[rev-vdW-DF2] CH3NCH* + O* → CH3NC* + OH* on Ru(0001) (remark: this method missed its lab check): transition-state energy relative to the separately adsorbed reactants = 1.91 eV
[rev-vdW-DF2] MoHO2F* + H* → MoO2F* + H2* on Mo(110) (remark: this method missed its lab check; only an estimate, as no saddle converged): transition-state energy relative to the separately adsorbed reactants = 1.61 eV
[optB88-vdW//rev-vdW-DF2] the reaction Rh(CH2CHCHCH2)* + O* → Rh(CH2CHCHCH)* + OH* on Rh(111) (remark: the same calculation in rev-vdW-DF2 missed its lab check): transition-state energy relative to the separately adsorbed reactants = 1.57 eV